Computed values

formula & symmetry & case & functional & remark & result & expt. \\
\hline
MoWS2Se2 & P-6m2 & - & r2SCAN & - & electron effective mass 0.63 m_e & - \\
PtRuBe2 & P4/mmm & strained +2.4% in shear between [100] and [001] & PBEsol & - & computed band gap 0.00 eV & - \\
In4TeSeS2 & P3m1 & (0001)-plane biaxial strain: -3% & PBE+D3 & doubtful: the gap is so narrow that the bands may be crossed or inverted & computed smallest direct gap 0.032 eV & - \\
BaSrF4 & Fd-3m & - & PBE & - & formation energy -3.89 eV/atom & - \\
defect chalcopyrite cadmium indium selenide & - & - & PBE0 & - & computed band gap 2.30 eV & band gap = 1.3 eV (β, indirect, absorption edge) \\
ZrCoAs & F-43m & - & PBE & - & volume 16.6 Å³/atom & - \\
CuK2Sb & Cmcm & (001)-plane biaxial strain: -2% & PBEsol & - & computed band gap 1.05 eV & - \\
wurtzite magnesium telluride & - & (11-20)-plane biaxial strain: +0.8% & PBE & - & lattice constant a 4.626 Å; lattice constant c 7.559 Å; density 3.630 g/cm³; mean distance to the nearest neighbour 2.821 Å; shortest distance from Te to its first shell of neighbours 2.821 Å; longest distance from Te to its first shell of neighbours 2.834 Å & unstrained MgTe (wurtzite, P63mc): a = 4.54, c = 7.39 Å (298 K), density = 3.86 g/cm³ (calculated (X-ray) density) \\
Ir5Pd3Pb2Ge2 & Pmm2 & at 4.5 GPa & PBE & - & volume 16.2 Å³/atom & - \\
cobalt blue (CoAl2O4) & - & -1.2% axial strain in the [110] direction & PET-OMat-S (machine-learned potential) & - & energy relative to the unstrained cell 1.014 meV/atom; uniaxial stress, positive in tension -2.790 GPa & - \\
ScLaB2O6 & R-3 & -0.75% axial strain in the [11-20] direction & PBEsol & - & volume 11.7 Å³/atom & - \\
TiHfCaSrO6 & F-43m & - & PBEsol & - & computed band gap 2.51 eV & - \\